Relaxed structures from a DFT study of interstitial Ti in BiSbTe3 (P2/m)

They can include metastable forms and reference structures, such as a clean host or a free molecule. Learned potentials proposed many of the starting structures, and made any amorphous part.

A periodic cell (Bi10Sb10Te30Ti, atomic moments summing to 1.5 μB), relaxed in r2SCAN+rVV10 with forces of up to 0.11 eV/Å left:
51
Lattice="-7.5259 8.6777 0.0044 5.0161 4.3389 10.3884 2.5098 8.6777 -10.3928" pbc="T T T"
Te 2.48 8.697 -10.349
Sb 1.305 10.991 -8.394
Bi -2.561 13.036 -8.27
Te 0.116 13.129 -6.717
Te 0.057 8.581 -6.469
Te -3.824 15.231 -6.533
Te 2.756 9.181 -3.854
Te -1.205 10.974 -3.895
Te -1.465 6.265 -3.828
Te -5.088 12.922 -3.816
Te 2.436 13.22 -3.698
Te -1.23 15.241 -3.717
Ti 0.138 8.546 -3.561
Sb 1.063 6.241 -2.226
Sb -6.325 10.787 -2.071
Bi -2.625 8.6 -1.982
Sb 1.371 11.003 -2.011
Bi -2.534 13.033 -2.004
Bi 5.027 13.03 -2.018
Sb 1.196 15.241 -1.966
Bi -2.451 17.409 -1.929
Te 0.02 8.641 -0.251
Te 3.721 6.535 -0.134
Te -3.802 10.823 -0.059
Te 0.004 13.051 0.023
Te -0.088 4.201 0.094
Te -3.799 6.495 0.054
Te 3.777 10.901 0.057
Te 3.708 15.155 0.098
Te -0.014 17.425 0.099
Sb -1.265 10.809 1.85
Sb -1.22 6.549 1.932
Sb -1.274 15.16 1.906
Bi 2.539 4.388 1.961
Bi 2.495 8.678 1.962
Bi -5.074 8.705 2.07
Sb 6.24 10.855 2.132
Bi 2.473 12.995 2.21
Te -2.406 8.682 3.641
Te -2.418 12.924 3.6
Te 1.28 2.306 3.712
Te 1.226 6.519 3.708
Te 5.037 8.601 3.665
Te 1.115 10.766 3.71
Te 1.133 15.162 3.8
Te 3.747 6.513 6.636
Te -3.683 10.889 6.662
Te -0.158 12.988 6.662
Te -0.124 8.713 6.761
Sb -1.328 10.875 8.449
Bi 2.38 8.544 8.545

A periodic cell (Bi10Sb10Te30Ti, charge -1, atomic moments summing to 0.8 μB), relaxed in r2SCAN+rVV10:
51
Lattice="-7.5259 8.6777 0.0044 5.0161 4.3389 10.3884 2.5098 8.6777 -10.3928" pbc="T T T"
Sb 1.215 10.835 -8.421
Bi -2.513 13.066 -8.359
Te 0.075 8.651 -6.709
Te 0.063 12.969 -6.706
Te 3.628 10.936 -6.535
Te -3.906 15.085 -6.542
Te -1.157 6.498 -3.807
Te -1.224 10.889 -3.789
Te 2.377 13.003 -3.655
Te -1.272 15.091 -3.689
Te 2.404 8.684 -3.644
Te -5.131 13.006 -3.64
Bi -2.539 8.642 -2.219
Sb 1.203 6.463 -1.957
Sb 1.208 10.835 -1.971
Bi -2.544 12.951 -1.966
Bi 5.037 12.999 -2
Sb 1.21 15.109 -1.977
Bi -2.5 17.329 -2.002
Sb -6.326 10.828 -1.929
Te 0.091 4.169 -0.106
Te 0.064 13.147 -0.08
Te 3.743 6.495 0.03
Te -3.731 6.57 0.01
Te -0.053 8.666 0.016
Te 3.725 10.834 -0.003
Te 7.493 12.977 -0.042
Te 3.756 15.236 -0.007
Te 0.01 17.366 -0.008
Te -3.751 10.751 0.086
Ti -2.445 8.636 1.656
Sb -1.043 6.276 1.975
Bi 2.457 8.704 2.046
Sb 6.252 10.818 1.971
Sb -1.113 11.071 2.024
Bi 2.507 13.048 2.017
Sb -1.225 15.244 1.988
Bi 2.535 4.334 2.086
Bi -5.312 8.693 2.236
Te 5.077 8.668 3.683
Te 1.256 6.519 3.815
Te 1.251 10.862 3.785
Te -2.43 13.027 3.751
Te 1.217 15.186 3.754
Te -2.639 8.599 4.165
Te 0.013 8.752 6.631
Te -0.054 12.96 6.558
Te 3.812 6.504 6.664
Te -3.751 10.874 6.651
Sb -1.204 10.846 8.275
Bi 2.489 8.674 8.354

A periodic cell (Bi10Sb10Te30Ti, charge -1, atomic moments summing to 0.8 μB), relaxed in r2SCAN+rVV10 with forces of up to 0.12 eV/Å left:
51
Lattice="-7.5259 8.6777 0.0044 5.0161 4.3389 10.3884 2.5098 8.6777 -10.3928" pbc="T T T"
Te 2.481 8.763 -10.195
Bi -2.492 13.024 -8.435
Sb 1.346 11.086 -8.339
Ti 1.988 8.752 -6.98
Te 0.037 13.112 -6.642
Te -3.676 15.255 -6.58
Te -0.457 8.583 -6.24
Te 2.382 8.674 -4.064
Te -1.212 10.916 -3.821
Te 2.485 13.002 -3.828
Te -1.121 15.258 -3.796
Te -1.307 6.397 -3.744
Te -5.133 12.951 -3.709
Sb 1.313 10.852 -2.285
Bi -2.52 17.401 -2.244
Bi -2.44 8.678 -2.055
Bi 4.966 13.022 -2.06
Bi -2.429 13.061 -2.064
Sb 1.198 6.392 -2.03
Sb -6.284 10.863 -1.994
Sb 1.242 15.28 -1.934
Te 0.012 17.277 -0.156
Te 0.083 4.496 -0.132
Te 3.76 6.577 -0.099
Te -3.737 10.908 -0.084
Te 0.032 12.988 -0.124
Te -3.734 6.564 0.018
Te 0.027 8.681 -0.042
Te 3.828 10.867 0.013
Te 3.812 15.183 0.124
Bi 2.574 4.454 1.883
Sb 6.357 10.755 1.937
Sb -1.192 10.866 1.894
Sb -1.234 15.194 1.914
Sb -1.204 6.595 2.006
Bi 2.534 8.721 2.006
Bi -4.928 8.787 1.986
Bi 2.478 13.003 1.973
Te -2.404 13.03 3.602
Te 1.249 6.536 3.733
Te 5.113 8.614 3.663
Te -2.343 8.746 3.672
Te 1.158 10.835 3.709
Te 1.171 15.209 3.666
Te 1.386 2.289 3.787
Te 3.753 6.53 6.632
Te -3.652 10.954 6.625
Te -0.086 13.047 6.71
Te -0.115 8.82 6.767
Bi 2.485 8.653 8.403
Sb -1.254 10.923 8.486

A periodic cell (Bi10Sb10Te30Ti, charge -1, atomic moments summing to 0.9 μB), relaxed in r2SCAN+rVV10:
51
Lattice="-7.5259 8.6777 0.0044 5.0161 4.3389 10.3884 2.5098 8.6777 -10.3928" pbc="T T T"
Sb 1.242 10.868 -8.398
Bi -2.567 12.986 -8.414
Te 0.095 8.608 -6.738
Te 3.717 10.775 -6.651
Te 0.032 12.914 -6.739
Te -3.836 15.153 -6.694
Te -1.296 6.434 -3.835
Te -1.265 10.81 -3.809
Te 2.347 12.889 -3.754
Te -1.209 15.156 -3.838
Te 2.372 8.644 -3.722
Te -5.084 13.02 -3.719
Sb 1.187 10.729 -2.052
Bi 4.94 12.854 -2.089
Bi -2.485 13.02 -2.074
Sb 1.28 15.074 -2.054
Bi -2.493 17.281 -2.09
Sb 1.216 6.411 -2.02
Bi -2.549 8.673 -2.029
Sb -6.261 10.881 -2.013
Te -3.79 10.814 -0.079
Te 3.765 10.867 -0.112
Te -0.02 17.298 -0.068
Te -0.019 4.31 0.006
Te -3.786 6.485 -0.005
Te 3.699 6.477 -0.026
Te -0.054 8.585 -0.003
Te 0.02 13.009 -0.046
Te 3.765 15.118 -0.039
Sb -1.275 15.082 1.849
Sb -1.316 10.766 1.892
Sb 6.257 10.891 1.873
Sb -1.248 6.497 1.969
Bi -5.083 8.645 1.982
Bi 2.505 8.765 1.99
Bi 2.518 13.031 2.001
Bi 2.467 4.334 2.063
Te -2.44 8.657 3.621
Te 5.161 8.656 3.622
Te -2.436 12.939 3.615
Te 1.163 15.14 3.696
Te 1.191 10.906 3.792
Te 1.111 6.275 3.932
Ti 2.546 8.554 4.85
Te 3.728 6.566 6.551
Te -0.032 8.635 6.628
Te -3.736 10.785 6.581
Te -0.152 13.059 6.695
Bi 2.492 8.612 8.423
Sb -1.274 10.9 8.416
Te -2.532 12.979 10.27

A periodic cell (Bi10Sb10Te30Ti, charge +1, atomic moments summing to 0.9 μB), relaxed in r2SCAN+rVV10 with forces of up to 0.12 eV/Å left:
51
Lattice="-7.5259 8.6777 0.0044 5.0161 4.3389 10.3884 2.5098 8.6777 -10.3928" pbc="T T T"
Sb 1.245 10.791 -8.428
Bi -2.488 13.029 -8.316
Te 0.086 8.693 -6.711
Te 0.121 12.949 -6.726
Te 3.706 10.936 -6.589
Te -3.877 15.035 -6.501
Ti -2.488 17.303 -5.401
Te -1.186 6.508 -3.786
Te -1.224 15.241 -3.77
Te 2.491 8.695 -3.726
Te -1.202 10.836 -3.749
Te -5.145 12.95 -3.705
Te 2.371 13.105 -3.673
Sb -6.328 10.761 -2.061
Sb 1.259 6.435 -1.997
Bi -2.469 8.643 -2.034
Sb 1.222 10.948 -1.963
Bi -2.59 12.912 -2.008
Bi 4.996 13.031 -2.019
Sb 1.282 15.275 -1.999
Bi -2.506 17.343 -1.955
Te 0.033 4.379 -0.013
Te -3.793 6.492 -0.006
Te 0.004 8.666 -0.017
Te -3.736 10.878 -0.037
Te 3.779 10.864 0.024
Te 0.002 12.994 -0.04
Te -3.757 15.164 0.001
Te 3.77 15.19 -0.03
Te 0.01 17.376 0.044
Te -0.025 21.644 -0.008
Sb -1.205 6.439 1.924
Sb -1.224 10.939 1.925
Bi 2.578 4.405 2
Bi 2.483 8.703 2.015
Sb 6.279 10.884 1.963
Bi 2.483 13.028 2.026
Bi -4.996 8.741 2.063
Sb -1.225 15.253 2.057
Te 1.199 6.499 3.724
Te 5.081 8.646 3.691
Te -2.372 8.687 3.684
Te 1.209 10.859 3.742
Te -2.391 13.014 3.695
Te 1.218 15.169 3.781
Te 3.79 6.49 6.602
Te -3.749 10.832 6.598
Te -0.046 8.698 6.694
Te -0.092 13.002 6.699
Bi 2.546 8.696 8.356
Sb -1.245 10.8 8.44

A periodic cell (Bi10Sb10Te30Ti, charge +1, atomic moments summing to 0.9 μB), relaxed in r2SCAN+rVV10 with forces of up to 0.12 eV/Å left:
51
Lattice="-7.5259 8.6777 0.0044 5.0161 4.3389 10.3884 2.5098 8.6777 -10.3928" pbc="T T T"
Sb 1.257 10.784 -8.406
Bi -2.515 12.996 -8.342
Te 0.08 8.668 -6.708
Te 0.09 12.94 -6.733
Te 3.699 10.936 -6.581
Te -3.903 14.958 -6.502
Ti -2.527 17.224 -5.51
Te -1.194 6.475 -3.821
Te 2.507 8.645 -3.76
Te -1.208 10.802 -3.786
Te -1.232 15.266 -3.797
Te -5.159 12.898 -3.729
Te 2.37 13.094 -3.688
Bi -2.474 8.619 -2.067
Sb -6.335 10.734 -2.063
Bi -2.574 12.9 -2.07
Sb 1.257 6.4 -2.048
Sb 1.222 10.924 -1.988
Bi 4.981 12.994 -2.037
Sb 1.292 15.263 -1.995
Bi -2.515 17.312 -1.943
Te -3.724 10.886 -0.098
Te 0.01 12.958 -0.077
Te 3.76 15.16 -0.056
Te 0.011 4.349 -0.033
Te -3.82 6.481 -0.009
Te -0.009 8.629 -0.047
Te 3.76 10.837 0.009
Te 7.474 12.944 0.004
Te -3.767 15.126 -0.021
Te -0.008 17.349 0.032
Sb -1.224 6.42 1.916
Sb -1.214 10.918 1.885
Bi 2.555 4.366 1.982
Bi -4.99 8.742 1.971
Bi 2.469 8.659 1.975
Sb 6.277 10.866 1.977
Bi 2.477 12.999 2.008
Sb -1.247 15.222 2.056
Te -2.405 8.672 3.639
Te 1.183 6.474 3.703
Te 5.048 8.597 3.677
Te 1.196 10.818 3.712
Te -2.412 12.967 3.672
Te 1.203 15.137 3.761
Te 3.774 6.462 6.592
Te -3.782 10.786 6.59
Te -0.062 8.686 6.682
Te -0.116 12.974 6.682
Bi 2.546 8.667 8.333
Sb -1.265 10.78 8.426

A periodic cell (Bi10Sb10Te30Ti, charge +1, atomic moments summing to 0.9 μB), relaxed in r2SCAN+rVV10 with forces of up to 0.17 eV/Å left:
51
Lattice="-7.5259 8.6777 0.0044 5.0161 4.3389 10.3884 2.5098 8.6777 -10.3928" pbc="T T T"
Sb 1.209 10.919 -8.351
Bi -2.596 13.019 -8.296
Te 0.053 8.709 -6.674
Te 0.024 13.03 -6.65
Te 3.72 10.874 -6.608
Te -3.807 15.215 -6.587
Te -1.255 6.516 -3.747
Te 2.359 8.672 -3.653
Te -1.232 10.843 -3.726
Te -1.222 15.21 -3.704
Te -5.121 13.046 -3.649
Te 2.37 13.051 -3.638
Sb 1.194 6.442 -1.996
Bi -2.5 8.666 -2.019
Bi -2.481 13.01 -1.999
Bi -2.589 17.316 -1.986
Sb -6.262 10.823 -1.91
Sb 1.201 10.751 -1.898
Bi 4.972 13 -1.879
Sb 1.188 15.288 -1.87
Te -0.05 4.333 -0.013
Te 3.731 6.551 0.019
Te -3.794 10.832 -0.008
Te -0.034 13.038 0.05
Te 3.745 15.218 0.05
Te -0.001 0.056 0.056
Te -3.797 6.516 0.061
Te -0.029 8.72 0.054
Te 3.717 10.842 0.059
Te -0.065 17.338 0.055
Bi 2.49 4.353 1.904
Sb -1.304 6.434 2.023
Bi -4.989 8.656 2.045
Sb -1.242 10.772 2
Sb -1.288 15.258 2.016
Bi 2.545 8.763 2.054
Sb 6.275 10.93 2.085
Bi 2.423 13.067 2.071
Te -2.398 8.604 3.704
Te 5.111 8.735 3.719
Te -2.523 13.005 3.717
Te 1.213 6.487 3.769
Te 1.166 10.862 3.779
Te 1.153 15.198 3.822
Ti 2.405 4.363 5.385
Te 3.792 6.571 6.632
Te -3.743 10.833 6.66
Te -0.159 8.758 6.763
Te -0.115 13.014 6.752
Bi 2.436 8.683 8.354
Sb -1.246 10.925 8.499

A periodic cell (Bi20Sb20Te60Ti, charge +3, atomic moments summing to 0.8 μB), relaxed in r2SCAN+rVV10 with forces of up to 0.11 eV/Å left:
101
Lattice="10.0357 4.3389 -10.3972 -2.5098 13.0166 10.3928 12.5419 4.3389 10.384" pbc="T T T"
Te 10.013 4.379 -10.342
Te 7.594 4.344 -6.676
Te 11.22 6.505 -6.614
Te 13.879 6.55 -3.774
Te 9.973 4.35 -3.711
Te 6.341 6.496 -3.743
Te 9.954 8.689 -3.667
Bi 5.003 4.314 -2.056
Sb 16.329 6.543 -2.063
Sb 8.777 6.492 -2.003
Bi 12.536 8.691 -2.024
Sb 8.686 10.748 -1.905
Te 3.754 2.148 -0.004
Te 7.526 4.334 0.014
Te 3.763 6.487 0.018
Te 11.306 6.497 -0.008
Te 7.529 8.679 -0.026
Te 15.062 8.681 0.011
Te 11.286 10.859 -0.006
Te 7.51 12.993 0.049
Te 11.307 15.188 0.035
Sb 13.905 6.618 1.881
Bi 2.511 4.291 2.022
Bi 9.943 4.313 1.978
Sb 6.273 6.455 2.032
Bi 2.491 8.58 1.993
Bi 10.052 8.668 2.008
Bi 17.581 8.711 2.024
Sb 6.263 10.816 2.046
Sb 13.81 10.868 1.988
Sb 21.336 10.851 2.043
Bi 17.577 13.044 2.037
Sb 6.283 15.181 2.046
Sb 13.818 15.187 2.038
Bi 10.024 12.992 2.07
Bi 10.024 17.351 2.067
Te 5.078 4.317 3.696
Te 1.194 6.468 3.749
Te 8.729 6.484 3.741
Te 16.257 6.54 3.718
Te 5.056 8.641 3.693
Te 12.635 8.671 3.65
Te 16.247 10.862 3.729
Te 5.067 13.003 3.696
Te 12.619 13.009 3.702
Te 20.139 13.042 3.687
Te 16.254 15.197 3.74
Te 12.611 17.346 3.702
Te 8.714 10.808 3.76
Te 8.718 15.176 3.778
Te 3.82 6.531 6.638
Te 11.35 6.547 6.63
Te 3.866 10.861 6.644
Te 11.365 10.851 6.595
Te 3.822 15.179 6.638
Te 11.362 15.203 6.598
Te 7.493 4.369 6.688
Te 7.471 8.698 6.682
Te 14.987 8.653 6.679
Te 7.466 13.03 6.677
Te 14.996 13.016 6.66
Te 18.87 15.155 6.653
Te 15.016 17.371 6.686
Te -0.127 8.808 6.765
Sb 13.791 10.843 8.323
Bi 10.054 13.023 8.305
Bi 17.549 12.984 8.349
Sb 6.255 15.189 8.338
Sb 13.797 15.19 8.332
Bi 10.058 17.383 8.308
Bi 10.059 4.433 8.385
Sb 13.724 6.531 8.424
Sb 6.276 6.567 8.35
Bi 2.589 8.709 8.385
Bi 10.036 8.727 8.357
Sb 6.291 10.871 8.403
Bi 2.556 12.976 8.375
Bi 17.553 17.267 8.407
Sb -1.28 10.83 8.691
Te 12.572 12.979 10.326
Te 8.774 15.185 10.344
Te 12.568 17.376 10.34
Te 8.786 6.526 10.36
Te 5.022 8.684 10.361
Te 12.548 8.676 10.377
Te 8.794 10.872 10.386
Te 5.017 13.017 10.382
Te 16.295 15.18 10.378
Te 16.326 19.536 10.386
Sb 11.322 15.201 12.065
Sb 11.361 10.82 12.341
Bi 7.474 13.057 12.396
Sb 3.745 15.166 12.373
Bi 15.072 17.45 12.357
Te 10.117 13.044 14.015
Te 10.145 17.251 13.983
Te 6.174 15.177 14.127
Te 13.711 15.192 14.053
Ti 11.283 15.195 15.512
Te 8.908 15.179 17.099
Te 12.44 17.293 17.135

A periodic cell (Bi10Sb10Te30Ti, charge +3, atomic moments summing to 0.8 μB), relaxed in r2SCAN+rVV10:
51
Lattice="-7.5259 8.6777 0.0044 5.0161 4.3389 10.3884 2.5098 8.6777 -10.3928" pbc="T T T"
Sb 1.233 10.75 -8.421
Bi -2.428 13.008 -8.347
Te 0.076 8.677 -6.681
Te 3.795 10.763 -6.682
Te 0.141 12.931 -6.7
Te -3.751 15.244 -6.692
Ti -2.471 17.355 -5.195
Te -1.166 6.507 -3.806
Te -1.199 10.877 -3.765
Te 2.547 8.685 -3.662
Te -5.138 12.985 -3.718
Te 2.372 13.092 -3.711
Te -1.28 15.261 -3.72
Te -1.262 19.472 -3.704
Bi -2.421 8.655 -2.062
Sb -6.302 10.757 -2.082
Sb 1.238 6.413 -1.979
Sb 1.191 10.945 -1.989
Bi -2.602 12.963 -2.023
Bi 4.93 13.037 -2.037
Sb 1.285 15.278 -1.999
Bi -2.518 17.398 -1.743
Te -3.732 6.45 -0.087
Te -3.737 10.882 -0.057
Te 7.47 12.995 -0.062
Te 0.01 4.372 -0.003
Te 3.738 6.468 0.044
Te 0.003 8.674 -0.008
Te -0.002 12.985 -0.007
Te 3.764 15.188 -0.012
Te 0.064 17.376 0.043
Te 3.737 10.899 0.079
Bi -5.009 8.631 1.741
Bi 2.602 4.378 2.023
Sb -1.19 6.397 1.972
Sb 6.185 10.901 1.951
Sb -1.227 10.96 1.968
Bi 2.425 8.692 2.057
Bi 2.426 13.057 2.099
Sb -1.216 15.277 2.062
Te -2.536 8.672 3.656
Te 5.09 8.691 3.686
Te -2.383 13.052 3.711
Te 1.202 6.47 3.753
Te 1.172 10.853 3.787
Te 1.221 15.247 3.803
Te 3.798 6.444 6.572
Te -0.072 8.679 6.657
Te -0.065 12.999 6.682
Bi 2.604 8.643 8.275
Sb -1.162 10.789 8.408

A periodic cell (Bi10Sb10Te30Ti, charge +2, atomic moments summing to 1.5 μB), relaxed in r2SCAN+rVV10:
51
Lattice="-7.5259 8.6777 0.0044 5.0161 4.3389 10.3884 2.5098 8.6777 -10.3928" pbc="T T T"
Sb 1.228 10.845 -8.401
Bi -2.471 13.118 -8.313
Te 0.075 8.694 -6.685
Te 0.125 13.021 -6.694
Te 3.68 10.857 -6.598
Te -3.783 15.246 -6.606
Te -1.176 6.53 -3.771
Te -1.174 10.862 -3.772
Te -1.221 15.178 -3.766
Te -1.32 19.53 -3.758
Te 2.438 8.705 -3.684
Te -5.11 13.046 -3.717
Te 2.417 13.04 -3.662
Bi -2.515 12.969 -2.08
Sb 1.282 6.524 -2.021
Bi -2.44 8.68 -2.033
Sb 1.276 10.843 -1.989
Sb -6.324 10.862 -2.043
Bi 5.011 13.087 -1.982
Sb 1.151 15.081 -1.959
Bi -2.522 17.274 -1.981
Te 0.004 4.381 0.05
Te 3.764 6.529 0.034
Te -3.759 6.556 -0.025
Te -7.489 8.7 0.013
Te 0.019 8.667 -0.026
Te -3.755 10.865 -0.02
Te 3.774 10.874 0.022
Te 0.015 13.069 -0.037
Te 3.763 15.215 0.024
Te -0.006 17.352 0.038
Sb -1.247 10.835 1.838
Sb -1.165 6.458 1.96
Bi 2.525 8.644 2.03
Sb 6.263 10.917 2.007
Bi 2.493 13.116 2.042
Sb -1.154 15.325 2.013
Bi 2.496 4.281 2.081
Bi -5.04 8.752 2.083
Te 5.128 8.707 3.696
Te -2.351 8.786 3.679
Te -2.358 12.932 3.671
Te 1.232 6.477 3.755
Te 1.151 10.895 3.765
Te 1.253 15.287 3.786
Ti -1.265 10.935 5.466
Te 3.79 6.552 6.633
Te -0.01 13.19 6.62
Te -0.067 8.657 6.717
Bi 2.551 8.749 8.376
Sb -1.258 10.787 8.495

A periodic cell (Bi10Sb10Te30Ti, charge +4), relaxed in HSE06:
51
Lattice="-7.5259 8.6777 0.0044 5.0161 4.3389 10.3884 2.5098 8.6777 -10.3928" pbc="T T T"
Sb 1.21 10.837 -8.361
Bi -2.474 13.131 -8.278
Te 0.067 8.669 -6.701
Te 0.155 13.02 -6.703
Te 3.67 10.835 -6.629
Te -3.814 15.226 -6.625
Te -1.131 6.515 -3.769
Te -1.169 10.812 -3.772
Te -1.238 15.128 -3.77
Te 2.482 8.678 -3.703
Te -5.118 13.008 -3.717
Te 2.417 13.025 -3.679
Sb 1.331 6.495 -2.066
Bi -2.508 12.906 -2.106
Bi -2.359 8.637 -2.014
Sb 1.314 10.808 -2.035
Sb -6.373 10.867 -2.047
Bi 4.949 13.14 -1.978
Sb 1.112 15.053 -2.026
Bi -2.513 17.216 -1.958
Te 0.041 8.64 -0.062
Te 0.053 13.085 -0.093
Te 0.002 0.048 0.043
Te 0.023 4.336 0.005
Te -3.709 6.535 0.029
Te -3.772 10.821 -0.046
Te 3.782 10.849 -0.007
Te -3.743 15.192 -0.001
Te 3.782 15.175 -0.009
Te -0.005 17.294 0.08
Sb -1.21 10.805 1.682
Sb -1.073 6.398 1.963
Bi 2.597 8.577 1.978
Bi -5.148 8.727 2.009
Sb 6.241 10.884 2.006
Bi 2.532 13.136 1.971
Sb -1.065 15.346 1.984
Bi 2.504 4.203 2.063
Te -2.32 8.788 3.579
Te -2.326 12.844 3.624
Te 1.284 6.433 3.717
Te 5.146 8.683 3.658
Te 1.09 10.855 3.656
Te 1.275 15.25 3.758
Ti -1.322 10.81 5.148
Te 3.773 6.569 6.645
Te -3.567 10.839 6.73
Te -0.132 8.877 6.766
Te -0.144 12.892 6.787
Bi 2.57 8.796 8.34
Sb -1.216 10.893 8.671

A periodic cell (Bi10Sb10Te30Ti, charge +1, net moment 1 μB), relaxed in HSE06:
51
Lattice="-7.5259 8.6777 0.0044 5.0161 4.3389 10.3884 2.5098 8.6777 -10.3928" pbc="T T T"
Te 2.506 8.669 -10.371
Sb 1.245 10.817 -8.391
Bi -2.509 13.062 -8.327
Te 0.076 8.644 -6.757
Te 3.684 10.828 -6.652
Te 0.083 12.939 -6.713
Te -3.873 15.134 -6.646
Te -1.147 6.535 -3.756
Te 2.428 8.651 -3.676
Te -1.234 10.795 -3.743
Te 2.409 12.929 -3.678
Te -1.288 15.011 -3.719
Te -5.143 13.026 -3.636
Bi -2.504 8.616 -2.058
Sb 1.26 10.762 -2.002
Bi -2.562 12.897 -2.03
Bi 5.03 13.059 -2.003
Sb 1.169 14.972 -2.02
Bi -2.479 17.234 -2.037
Sb 1.256 6.535 -1.937
Sb -6.334 10.916 -1.911
Te -0.002 4.286 -0.057
Te 0.069 13.099 -0.121
Te 3.786 15.167 -0.07
Te -3.787 6.492 0.012
Te -0.069 8.665 0.026
Te 3.751 10.809 -0.04
Te -3.77 15.173 -0.003
Te -0.002 17.31 0.011
Te -3.769 10.774 0.095
Bi 2.541 13.113 1.92
Sb -1.148 15.327 1.944
Bi 2.451 4.273 1.994
Bi 2.489 8.633 1.962
Sb 6.277 10.846 1.951
Sb -1.221 11.054 2.023
Sb -1.244 6.533 2.083
Bi -5.043 8.661 2.059
Te 5.103 8.653 3.619
Te 1.194 6.476 3.721
Te 1.322 10.895 3.708
Te -2.433 13.111 3.692
Te 1.215 15.186 3.719
Te -2.585 8.302 3.904
Ti -1.299 10.673 4.815
Te -3.651 10.783 6.635
Te 3.811 6.539 6.679
Te -0.121 8.859 6.676
Te -0.157 12.928 6.701
Bi 2.522 8.758 8.268
Sb -1.238 10.861 8.483

A periodic cell (Bi10Sb10Te30Ti, net moment 2 μB), relaxed in HSE06:
51
Lattice="-7.5259 8.6777 0.0044 5.0161 4.3389 10.3884 2.5098 8.6777 -10.3928" pbc="T T T"
Sb 1.249 10.817 -8.425
Bi -2.507 13.054 -8.336
Te 0.102 8.659 -6.769
Te 3.687 10.849 -6.661
Te 0.087 12.93 -6.729
Te -3.871 15.128 -6.647
Te -1.121 6.572 -3.731
Te 2.435 8.675 -3.666
Te -1.226 10.826 -3.724
Te 2.419 12.938 -3.68
Te -1.293 15.021 -3.711
Te -5.135 13.075 -3.606
Bi -2.508 8.637 -2.045
Sb 1.255 10.78 -1.997
Bi -2.551 12.937 -1.986
Bi 5.054 13.063 -1.991
Sb 1.194 14.977 -2.032
Bi -2.462 17.259 -2.031
Sb 1.243 6.569 -1.923
Sb -6.327 10.942 -1.904
Te -0.01 4.316 -0.064
Te 0.088 13.132 -0.119
Te 3.787 15.199 -0.099
Te 0.003 0.003 0.007
Te -3.789 6.505 0.011
Te 3.763 10.829 -0.039
Te -3.739 15.195 0.008
Te 0.018 17.336 -0.004
Te -0.073 8.713 0.062
Te -3.733 10.792 0.158
Sb 6.3 10.854 1.936
Bi 2.444 4.319 2.009
Bi 2.489 8.689 1.984
Sb -1.239 11.127 2.007
Bi 2.534 13.083 1.956
Sb -1.171 15.331 1.957
Sb -1.261 6.55 2.088
Bi -5.003 8.665 2.095
Te 5.113 8.676 3.625
Te 1.178 6.524 3.733
Te -2.478 13.154 3.69
Te 1.21 15.181 3.728
Te 1.437 10.91 3.768
Te -2.597 8.279 3.926
Ti -1.266 10.687 4.743
Te -0.102 8.886 6.638
Te -3.655 10.803 6.624
Te 3.843 6.551 6.689
Te -0.132 12.98 6.697
Bi 2.505 8.756 8.285
Sb -1.236 10.859 8.433

A periodic cell (Bi10Sb10Te30Ti, charge -1, net moment 1 μB), relaxed in HSE06:
51
Lattice="-7.5259 8.6777 0.0044 5.0161 4.3389 10.3884 2.5098 8.6777 -10.3928" pbc="T T T"
Te 2.505 8.679 -10.391
Sb 1.219 10.805 -8.454
Bi -2.522 13.038 -8.335
Te 0.119 8.654 -6.779
Te 0.09 12.935 -6.751
Te 3.67 10.854 -6.685
Te -3.863 15.131 -6.649
Te -1.086 6.559 -3.703
Te -1.238 10.825 -3.725
Te 2.411 12.919 -3.679
Te -1.312 15.029 -3.73
Te 2.416 8.663 -3.649
Te -5.144 13.088 -3.575
Bi -2.51 8.626 -2.052
Sb 1.255 10.779 -1.997
Bi -2.54 12.96 -1.985
Bi 5.078 13.064 -2.006
Sb 1.218 14.953 -2.033
Bi -2.448 17.259 -2.041
Sb 1.238 6.59 -1.881
Sb -6.264 10.969 -1.84
Te -0.061 4.317 -0.075
Te 0.088 13.117 -0.104
Te 3.751 15.181 -0.113
Te -3.795 6.498 0.006
Te 3.763 10.826 -0.038
Te -3.696 15.203 0.031
Te 0.019 17.328 -0.011
Te -0.078 8.728 0.069
Te -3.758 10.809 0.153
Sb 6.297 10.851 1.915
Sb -1.188 15.321 1.948
Bi 2.395 4.332 1.991
Bi 2.486 8.714 2.009
Sb -1.294 11.183 2.01
Bi 2.521 13.034 2.004
Sb -1.277 6.566 2.066
Bi -5.009 8.666 2.088
Te 5.12 8.672 3.611
Te 1.165 6.528 3.73
Te -2.521 13.155 3.675
Te 1.227 15.172 3.745
Te -2.575 8.318 3.916
Te 1.578 10.869 3.902
Ti -1.183 10.718 4.692
Te -0.146 8.902 6.597
Te -3.656 10.811 6.6
Te 3.838 6.542 6.695
Te -0.129 12.975 6.686
Bi 2.517 8.7 8.276
Sb -1.228 10.853 8.41

A periodic cell (Bi10Sb10Te30Ti, charge -2), relaxed in HSE06:
51
Lattice="-7.5259 8.6777 0.0044 5.0161 4.3389 10.3884 2.5098 8.6777 -10.3928" pbc="T T T"
Sb 1.241 10.775 -8.523
Bi -2.501 13.014 -8.358
Te 0.115 8.651 -6.804
Te 0.131 12.951 -6.815
Te 3.641 10.828 -6.683
Te -3.834 15.132 -6.666
Te -1.323 15.033 -3.764
Te -1.268 10.827 -3.702
Te 2.434 12.899 -3.692
Te -1.1 6.61 -3.637
Te 2.405 8.662 -3.625
Te -5.205 13.161 -3.508
Bi -2.601 8.652 -2.054
Sb 1.247 14.946 -2.079
Bi -2.44 17.24 -2.053
Sb 1.263 10.797 -1.985
Bi -2.548 12.967 -1.979
Bi 5.173 13.021 -2.04
Sb 1.2 6.646 -1.817
Sb -6.246 11.027 -1.802
Te 0.084 13.153 -0.128
Te 3.748 15.164 -0.136
Te -0.069 4.354 -0.022
Te -3.83 6.499 -0.011
Te -7.485 8.651 -0.009
Te 3.762 10.826 -0.048
Te -0.008 17.268 0.018
Te -0.139 8.834 0.116
Te -3.698 15.2 0.071
Te -3.784 10.868 0.182
Sb -1.255 6.486 1.945
Sb 6.302 10.841 1.89
Bi 2.45 8.684 1.98
Sb -1.258 11.207 2.027
Bi 2.534 13.031 2.001
Sb -1.214 15.29 1.992
Bi 2.403 4.356 2.079
Bi -4.944 8.686 2.156
Te 5.101 8.69 3.604
Te 1.095 6.58 3.734
Te -2.562 13.137 3.819
Te 1.246 15.168 3.76
Te 1.624 10.844 3.927
Te -2.486 8.461 4.041
Ti -1.086 10.692 4.617
Te -0.133 8.851 6.493
Te -3.66 10.768 6.534
Te -0.229 12.81 6.562
Te 3.884 6.552 6.706
Bi 2.507 8.68 8.279
Sb -1.258 10.8 8.344
